At the r2SCAN level, a (10-10)-oriented surface of Cs3KSn4P4 [P6_3mc] shows a surface energy γ of 0.38 J/m2.
According to r2SCAN, the (101) surface of Sr2YAlO5 [Imma] (remark: perhaps lowered by a distortion) has a surface energy γ of 1.17 J/m2.
At the r2SCAN level, a (010)-oriented surface of Pd3Cu21Ag2Au10 [Pmmm] shows a surface energy γ of 1.38 J/m2.
According to r2SCAN, the (011) surface of MnGa6 [P21/m] has a surface energy γ of 0.66 J/m2.
According to r2SCAN, a (100)-oriented surface of Gd7HfV7SiO32 [Fmm2] has a surface energy γ of 0.66 J/m2.
At the r2SCAN level, a (100)-oriented surface of copper monoselenide [Cmcm] shows a surface energy γ of 0.33 J/m2.
According to r2SCAN, a (123)-oriented surface of K2HgCd2Te4 [Ibam] has a surface energy γ of 0.21 J/m2.
According to r2SCAN, the (11-21) surface of LaNi2Ir3 [P6/mmm] (no spin) has a surface energy γ of 2.13 J/m2.
According to r2SCAN, a (100)-oriented surface of GeSiB5 [C2] has a surface energy γ of 2.28 J/m2.
According to r2SCAN, a (31-2)-oriented surface of Ca2La3N4 [C2/m] has a surface energy γ of 0.60 J/m2.
According to r2SCAN, the (01-18) surface of LiTa3Os4 [R-3m] has a surface energy γ of 3.10 J/m2.
According to r2SCAN, a (01-12)-oriented surface of Sc2Hf3Ir3Cu2Sn2Sb3 [P3m1] has a surface energy γ of 1.70 J/m2.